Q: What does r2SCAN+rVV10 give for the etch step (*NH)SiF2(CH3) + HF(g) + H2O(g) → *NH2 + H2O(g) + SiF3(CH3)(g) (HF breaking the last Si-N back bond, with H2O as the proton's relay) on α-cristobalite SiO$_{2}$(101) slab terminated by 4.9 single Si–OH groups per nm² of surface (simulation box with 1.63 nm² in-plane area)?
A: The interatomic distance between the newly bonded N and H atoms in the product is 1.01 Å.